When trigonal Sn<sub>3</sub>SiGe<sub>5</sub>C<sub>9</sub> (P31m) ((0001) biaxial strain, ε = +2%) is calculated with GLLB-SC, the hole eff. mass (directional harmonic avg.) is 0.354 m_e.